Simulation summary

Q: What does r2SCAN meta-GGA give for Ga6Al2P7As (P3m1)?
A: The formation energy is -0.55 eV/atom.